r2SCAN run on YPd2Be2 in I4/mmm finished: elastic shear modulus = 55 GPa, Young's modulus E = 142 GPa
r2SCAN run on HgLuPt in P63/mmc finished: calculated energy gap = 0.00 eV
r2SCAN run on CuPd2Sn in Pmma finished: ρ_calc = 10.66 g/cm3, energy relative to competing phases = 73 meV atom⁻¹, cohesive energy of the solid = 4.16 eV atom⁻¹, N(EF) = 0.56 per eV per atom; vs observed: CuPd2Sn (cabriite, Pmmm): density = 11.1 g/cm³ (directly measured, natural mineral)
r2SCAN+rVV10 run on I2K4MnO3 in C2/m finished: formation energy from the elements = -1.84 eV atom⁻¹
r2SCAN+rVV10 run on GaSiBr3 in P2/m finished: formation energy from the elements = -0.68 eV atom⁻¹
PBE run on Cr2MnNaO6 in C2/c finished: ρ_calc = 3.78 g/cm3, energy relative to competing phases = 83 meV atom⁻¹, cohesive energy of the solid = 5.01 eV atom⁻¹, N(EF) = 0.22 per eV per atom
r2SCAN run on BaMnGe in P4/nmm finished: ρ_calc = 5.45 g/cm3, energy relative to competing phases = -52 meV atom⁻¹, cohesive energy of the solid = 3.59 eV atom⁻¹, N(EF) = 0.10 per eV per atom
r2SCAN run on MgO6Ra2W in Fm-3m finished: formation energy from the elements = -2.91 eV atom⁻¹
r2SCAN run on Co5Sc in P6/mmm finished: formation energy from the elements = -0.09 eV atom⁻¹
r2SCAN run on LaUN2 in R-3m finished: formation energy from the elements = -1.59 eV atom⁻¹
PBE run on BrCl2Lu3O3 in Pmmn finished: calculated lowest direct bandgap = 4.39 eV
r2SCAN+U+rVV10 run on Cl6FeK2Ni in P21/c finished: total magnetic moment per atom = 0.00 μB per atom
HSE06 run on ordered P2Se0.5S2.5 in C2221 finished: calculated lowest direct bandgap = 2.95 eV
r2SCAN run on C2TiW in I41/amd finished: formation energy from the elements = -0.50 eV atom⁻¹
r2SCAN+rVV10 run on ordered Cs0.5K0.5SnI3 in Cm finished: calculated lowest direct bandgap = 0.81 eV
PBE run on AlBW MAB phase finished: bulk modulus B0 = 229 GPa
r2SCAN run on La2Ta17 in I4/mmm finished: largest atomic magnetic moment = 0.09 Bohr magnetons, magnetisation μ0M = 0.02 T, magnitude of the spin polarisation of the Fermi-level density of states = 1 %, E(lowest non-FM order) − E(FM) = 0.0 meV per magnetic atom
PBE run on Ta6CoGe2 in I422 finished: formation energy from the elements = -0.33 eV atom⁻¹
r2SCAN run on Co3Li2N3Na3 in P-62m finished: formation energy from the elements = -0.22 eV atom⁻¹
PBE run on Al3BTa4W in P-31m finished: ρ_calc = 11.92 g/cm3, energy relative to competing phases = -7 meV atom⁻¹, cohesive energy of the solid = 6.77 eV atom⁻¹, N(EF) = 0.25 per eV per atom
r2SCAN run on CuMgP in P213, ISPIN = 1 finished: ρ_calc = 3.94 g/cm3, cohesive energy of the solid = 3.45 eV atom⁻¹
r2SCAN run on BaBiNiO6Ru in R3 finished: ρ_calc = 7.78 g/cm3, energy relative to competing phases = 32 meV atom⁻¹, cohesive energy of the solid = 4.85 eV atom⁻¹
r2SCAN run on CsCuKP in Ama2 finished: ρ_calc = 3.68 g/cm3, energy relative to competing phases = 29 meV atom⁻¹, cohesive energy of the solid = 2.59 eV atom⁻¹
r2SCAN run on GdI6La in R3 finished: cell volume per atom = 49.0 Å^3/atom
r2SCAN run on EuF2 in Fm-3m finished: calculated lowest direct bandgap = 0.14 eV
r2SCAN+rVV10 run on Cl5CsSr2 in I4/mcm finished: cell volume per atom = 29.6 Å^3/atom
r2SCAN run on PbFCl-type EuBrF in P4/nmm finished: cell volume per atom = 21.5 Å^3/atom
r2SCAN run on Mo3P5 in P-6m2 finished: occupied Mo d-band center = -3.56 eV
r2SCAN run on ThNbO4F in Pnma finished: formation energy from the elements = -3.52 eV atom⁻¹
r2SCAN+rVV10 run on GdYI6 in R3 finished: ρ_calc = 4.91 g/cm3, energy relative to competing phases = 0 meV atom⁻¹, cohesive energy of the solid = 3.78 eV atom⁻¹
the RPA on formation and cohesion (on PBEsol's orbitals) run on La2Pt2Pb in P4/mbm finished: formation energy from exact exchange plus RPA correlation (EXX+RPA) = -1.00 eV atom⁻¹
r2SCAN+D4 run on SbAsTeSe2 in P1 finished: ρ_calc = 5.30 g/cm3